DFT results

ScCl2(H2O)–OSc(OH)2(H2O) + H3O⁺(aq) (Sc–O acid hydrolysis, Sc2O3 cluster model) (with 3 extra water molecules treated explicitly, 1 mol L⁻¹ etchant, via hydrolysis) was studied in ωB97M-V/C-PCM//B3LYP-D4 (remark: this method missed its lab check; the metal has fewer neighbors than in many solids, so may react far more easily than its film; the metal may hold too few waters; ωB97M-V's barriers on metals are below measured ones; forms with a further bridge, which can be much lower, were left out), where its ΔG‡ at 25 °C (maximum rise in G from the reactants or any prior minimum) equals 66.3 kJ mol⁻¹ and its base-10 logarithm of the per-bond Eyring rate in s⁻¹ at 25 °C and an etchant concentration of 1 mol L⁻¹ equals 1.2.
aqueous-phase scission of the niobium–oxygen bond in NbO(OH)2-ONbO(OH)2 (a molecular model for Nb2O5) by the F⁻ ion (microsolvated by 3 extra waters, 1 mol/L etchant, metal binds the entering ligand first) was studied in r2SCAN-D4/SMD//B3LYP-D4 (remark: this method missed its lab check; rough, as its top isn't a saddle; the metal has fewer neighbors than in many solids, so may react far more easily than its film; the metal may hold too few waters; ωB97M-V's barriers on metals are below measured ones; forms with a further bridge, which can be much lower, were left out), where its ΔG‡ at 25 °C (maximum rise in G from the reactants or any prior minimum) equals 41.3 kJ mol⁻¹ and its base-10 logarithm of the per-bond Eyring rate in s⁻¹ at 25 °C and an etchant concentration of 1 mol L⁻¹ equals 5.6.
Within ωB97M-V/SMD//B3LYP-D4, the aqueous cleavage of the Hf-N bond of Hf(OH)3-NHHf(OH)3 (a cluster model of the oxidised surface of a nitride of Hf) by F⁻ (3 further explicit waters, etchant at 1 mol/L, a path on which the metal first binds the new group) (remark: this method missed its lab check; the metal has fewer neighbors than in many solids, so may react far more easily than its film; the metal may hold too few waters; ωB97M-V's barriers on metals are below measured ones; forms with a further bridge, which can be much lower, were left out) is found to have a ΔG‡ at 25 °C (maximum rise in G from the reactants or any prior minimum) of 62.3 kJ mol⁻¹ and a base-10 logarithm of the per-bond Eyring rate in s⁻¹ at 25 °C and an etchant concentration of 1 mol L⁻¹ of 1.9.
the aqueous oxidation of the Si-Si bond of SiH-Si at a corner of a ten-atom cage cut from silicon and capped with H, as on a (111) face (a cluster model of silicon) by H2O2 with F⁻ (3 extra waters included explicitly, relative to the preassociated etchant at 1 M, multistep oxidation path) was studied in LC-ωPBE-D3(BJ)/SMD//B3LYP-D4 (remark: this method missed its lab check), where its ΔG‡ at 25 °C (maximum rise in G from the reactants or any prior minimum) equals 130.9 kJ mol⁻¹ and its decadic logarithm of the Eyring–Polanyi rate per bond in s⁻¹ at 25 °C with the pre-formed etchant complex at 1 mol dm⁻³ equals -10.1.
Within r2SCAN-D4/SMD//B3LYP-D4, the aqueous oxidation of the Si-H bond of Si(OH)-H on an edge of a ten-atom cage cut from silicon and capped with H, as on a (100) face (a cluster model of silicon) by peracetic acid with HF (3 extra waters included explicitly, relative to the preassociated etchant at 1 M, multistep oxidation path) (remark: this method missed its lab check) is found to have a ΔG‡ at 25 °C (maximum rise in G from the reactants or any prior minimum) of 54.7 kJ mol⁻¹ and a decadic logarithm of the Eyring–Polanyi rate per bond in s⁻¹ at 25 °C with the pre-formed etchant complex at 1 mol dm⁻³ of 3.2.
cleavage of Si-O in Si(CH2OH)(OH)2-OSiH3 by HF in water, Si(CH2OH)(OH)2-OSiH3 being a cluster model of either a low-k film or a silane monolayer (associative attack at 1 molar etchant, with 3 more water molecules included explicitly) was studied in r2SCAN-D4/SMD//B3LYP-D4 (remark: this method missed its lab check), where its ΔG‡ at 25 °C (maximum rise in G from the reactants or any prior minimum) equals 39.0 kJ mol⁻¹ and its base-10 logarithm of the per-bond Eyring rate in s⁻¹ at 25 °C and an etchant concentration of 1 mol L⁻¹ equals 6.0.
HF2⁻-mediated Al–N bond scission in the AlN model cluster Al(NH2)2(NH3)-NHAl(NH2)2(NH3) in water (microsolvated by 3 extra waters, 1 mol/L etchant, metal binds the entering ligand first) was studied in ωB97M-V/SMD//B3LYP-D4 (remark: this method missed its lab check; the metal has fewer neighbors than in many solids, so may react far more easily than its film; the metal may hold too few waters; ωB97M-V's barriers on metals are below measured ones; forms with a further bridge, which can be much lower, were left out), where its ΔG‡ at 25 °C (maximum rise in G from the reactants or any prior minimum) equals 43.7 kJ mol⁻¹ and its base-10 logarithm of the per-bond Eyring rate in s⁻¹ at 25 °C and an etchant concentration of 1 mol L⁻¹ equals 5.1.
Within PBE0-D3(BJ)/SMD//B3LYP-D4, the aqueous oxidation of the Ge-H bond of GeH3-H by peracetic acid with HF (microsolvated by 3 additional waters, 1 M etchant with its components preassociated, oxidation in a single step) (remark: this method missed its lab check; B3LYP-D4 and ωB97M-V disagree, so the saddle may be misplaced; ωB97M-V's barriers for Ge and SiGe are far above those from measured etch rates) is found to have a ΔG‡ at 25 °C (maximum rise in G from the reactants or any prior minimum) of 104.4 kJ mol⁻¹ and a decadic logarithm of the Eyring–Polanyi rate per bond in s⁻¹ at 25 °C with the pre-formed etchant complex at 1 mol dm⁻³ of -5.5.